Simulation summary

unsupported 6-cation-layer HfO2 (100) slab cleaved from the antipolar Pbca phase, bare surfaces, 2 × 1 lateral supercell, indices for lattice parameters 10.0, 5.2 and 5.0 Å | r2SCAN+rVV10 (remark: not checked against measurements) | diagonal component of the surface stress tensor along the 10.08 Å cell edge (tension positive) -1.46 N/m | surface stress ⊥ 10.08 Å cell edge (+ tensile, − compressive) -0.05 N/m | magnitude of the surface stress fxy (x along the 10.08 Å cell edge) 3.25 N/m
fcc iridium (100) substrate with a thin melt-quenched ruthenium overlayer, layer areal density 27 atoms/nm², average of 2 samples, 118 Å² in-plane cell | DFT-r2SCAN (remark: not checked against measurements; a learned potential made the layer; so thin a layer can crystallize, which makes the result depend on the cell) | k∥-conserving fraction of electron reflection 0.78 | electron interband reflection coefficient 0.22
gas-phase dissociation Pd(allyl)F → PdF + allyl | CCSD(T)//ωB97X-D3(BJ) (remark: not checked against measurements) | bond strength (BDE, 0 K) 3.07 eV
second transition state in the aqueous cleavage of the Si-O bond of Si(CH3)3-OSi(CH3)3 by OH⁻, 3 further explicit waters, etchant at 1 mol/L, associative path; at this point: Si-O breaks | ωB97M-V/SMD//B3LYP-D4 | Si-O Wiberg bond order (bond to the leaving group) 0.24 | intrinsic atomic orbital partial charge on the central silicon atom 1.52 e | leaving O atom charge (IAO) -0.99 e
m-zirconia, point defect Pt_Zr, q = -2 | DFT-r2SCAN (remark: such values missed their lab check, which had only other elements) | initial-state Zr 3d core-level binding energy shift relative to the pristine crystal for an atom 2.9 Å from the defect center -0.25 eV | initial-state Zr 3d core-level binding energy shift relative to the pristine crystal for an atom 3.1 Å from the defect center -0.26 eV | initial-state Zr 3d core-level binding energy shift relative to the pristine crystal, averaged over 3 atoms at 3.6 Å from the defect center (lower value of 2 inequivalent site types at that distance) -0.46 eV | initial-state chemical shift of the zirconium 3d binding energy, referenced to the perfect lattice, for the atom with the higher value of 2 distinct kinds lying 3.6 Å from the centre of the defect -0.31 eV | initial-state Zr 3d core-level binding energy shift relative to the pristine crystal for an atom 4.1 Å from the defect center -0.64 eV | initial-state Zr 3d core-level binding energy shift relative to the pristine crystal for an atom 4.2 Å from the defect center -0.49 eV
antipolar orthorhombic (Pbca) HfO2 with Y on 6.25% of the cation sites, compensating vacancies on 1.56% of the O sites and uncompensated vacancies on 1.56% of the O sites, stress-free, one quasi-random Hf30Y2O62 cell | DFT (LDA) (remark: not checked against measurements) | smallest pseudocubic lattice constant 4.978 Å | bpc (apc ≤ bpc ≤ cpc) 5.011 Å | long-axis lattice parameter of the pseudocubic cell 5.190 Å
Si(100)-(2×1) with the dangling bond of each dimer atom saturated by H, cell's unreacted Si-H bonds (4, held in place) around the step Si-H* + SiCl4 → Si-SiCl3* + HCl, cell covering 1.2 square nanometres | PBEsol Born charges (remark: not checked against measurements; rough, from few k-points) | combined infrared band strength of their stretches prior to the step, for polarisation normal to the surface 54 km/mol
reaction CH3CO* + O* → CH2CO* + OH* on the Ir(211) surface | optB88-vdW//rev-vdW-DF2 (remark: the same calculation in rev-vdW-DF2 missed its lab check; the barrier may be too low, as DFT didn't follow the whole path) | transition-state energy relative to the separately adsorbed reactants 1.59 eV
isolated system of one neutral bromine atom and one neutral cadmium atom, state: lowest found, energy reference: free atoms | scalar-relativistic PBE0 (remark: not checked against measurements) | pair potential V(r) at r = 0.7 Å 825.7 eV | pair potential V(r) at r = 0.8 Å 507.5 eV | pair potential V(r) at r = 0.9 Å 310.2 eV | pair potential V(r) at r = 1 Å 191.3 eV | pair potential V(r) at r = 1.1 Å 120.5 eV | pair potential V(r) at r = 1.2 Å 77.42 eV
wurtzite-structure Al0.75Sc0.25N with 18.8% cation-site occupancy by silicon and 6.25% charge-compensating metal-site vacancies, no applied stress, one SQS realization with cell contents Al24Sc12Si9N48, uniformly poled (one domain) | DFT-HSE06 (remark: the same calculation in r2SCAN+rVV10 missed its lab check) | piezoelectric coefficient d33 20.7 pm/V | piezoelectric coefficient d31 -6.5 pm/V | piezoelectric coefficient d15 -1.7 pm/V | piezoelectric strain coefficient d33,f of a laterally clamped film, along c 13.47 pm/V
amorphous InGaZnO4, Zn atom (bonded to 4 O; to 5 O without the defect; 3.99 Å from the defect) at interstitial H (charge -1; as H on metal; nearest metals Ga at 1.6 Å, Zn at 1.8 Å, Zn at 2.9 Å, Zn at 3.2 Å and Zn at 3.3 Å) | LAK on r2SCAN geometries (remark: such values missed their lab check; a learned potential made the glass; the structure isn't a minimum in HSE06; usually not the lowest form at this charge) | C_Q(⁶⁷Zn) 19.9 MHz
gas-phase dissociative electron attachment e⁻ + GeMeBr2 → GeBr2⁻ + CH3 | PBE0-D3(BJ)//ωB97X-D3(BJ) (remark: not checked against measurements) | thermochemical onset at 0 K -0.29 eV